DFT results

[rev-vdW-DF2] As in place of one Ir atom 1.8 Å below the Ir(100) surface (remark: the real surface reconstructs, unlike this one; metastable, as a structure with a displaced host atom lies lower): As z-coordinate relative to the top atoms of the clean slab (positive towards vacuum) = -1.62 angstrom, As off-centering distance = 0.21 angstrom, nearest As–Ir separation = 2.55 angstrom, net charge on arsenic (Bader partitioning) = 0.50 e, largest host-lattice atomic displacement u_max = 0.05 angstrom
[rev-vdW-DF2] As in place of one Mo atom 0.6 Å below the Si-terminated Mo3Si(110) surface, As relaxes off the site: As z-coordinate relative to the top atoms of the clean slab (positive towards vacuum) = 0.70 angstrom, As off-centering distance = 2.29 angstrom, nearest As–Si separation = 2.48 angstrom, nearest As–Mo separation = 2.69 angstrom, net charge on arsenic (Bader partitioning) = -0.38 e, largest host-lattice atomic displacement u_max = 0.09 angstrom
[rev-vdW-DF2] As in place of one Ru atom 3.0 Å below the Ru(10-10) surface: As z-coordinate relative to the top atoms of the clean slab (positive towards vacuum) = -3.07 angstrom, As off-centering distance = 0.06 angstrom, nearest As–Ru separation = 2.65 angstrom, net charge on arsenic (Bader partitioning) = 0.00 e, largest host-lattice atomic displacement u_max = 0.04 angstrom
[rev-vdW-DF2] Si-terminated NiSi₂(111) slab with As substituted at one Si site 3.0 Å below the surface: As z-coordinate relative to the top atoms of the clean slab (positive towards vacuum) = -3.00 angstrom, As off-centering distance = 0.04 angstrom, nearest As–Ni separation = 2.40 angstrom, nearest As–Si separation = 2.78 angstrom, net charge on arsenic (Bader partitioning) = -0.04 e, largest host-lattice atomic displacement u_max = 0.12 angstrom
[rev-vdW-DF2] Rh(110) slab with a single As-for-Rh substitution at 5.2 Å depth: As z-coordinate relative to the top atoms of the clean slab (positive towards vacuum) = -5.22 angstrom, As off-centering distance = 0.01 angstrom, nearest As–Rh separation = 2.65 angstrom, net charge on arsenic (Bader partitioning) = 0.22 e, largest host-lattice atomic displacement u_max = 0.03 angstrom
[rev-vdW-DF2] one arsenic atom incorporated on the molybdenum sublattice of tetragonal MoSi₂ at 1.1 Å below the silicon-terminated (112) face, off-site relaxation of As (remark: metastable, as the impurity lies lower away from the site): As z-coordinate relative to the top atoms of the clean slab (positive towards vacuum) = 1.03 angstrom, As off-centering distance = 2.33 angstrom, nearest As–Si separation = 2.38 angstrom, net charge on arsenic (Bader partitioning) = -0.51 e, largest host-lattice atomic displacement u_max = 0.67 angstrom
[rev-vdW-DF2] As in place of one Si atom in the top plane of the Si/Ti-terminated C54-TiSi2(131) surface, lattice parameters a < b < c: As z-coordinate relative to the top atoms of the clean slab (positive towards vacuum) = 0.21 angstrom, As off-centering distance = 0.22 angstrom, nearest As–Ti separation = 2.54 angstrom, nearest As–Si separation = 2.61 angstrom, net charge on arsenic (Bader partitioning) = -0.87 e, largest host-lattice atomic displacement u_max = 0.18 angstrom